Simulation summary

Sc2SiGeO7 (space group Cm)
functional: DFT (PBEsol)
static dielectric constant: 11.7

CdZn3SeTe3 (space group R3m)
functional: DFT (LDA)
hole eff. mass (directional harmonic avg.): 0.147 m_0

HfCoGe2 (space group P4/nmm), +4.5% biaxial strain in the (110) plane, other dimensions held
functional: hybrid DFT (HSE06)
calculated band gap Eg: 0.00 eV

RaGa2H6 (space group R3m)
functional: DFT (PBEsol)
lowest zone-center optical phonon frequency (negative if imaginary): -231.3 1/cm
average high-frequency dielectric constant: 3.987
long-wavelength index of refraction (isotropic average): 1.997
extraordinary minus ordinary refractive index: -0.082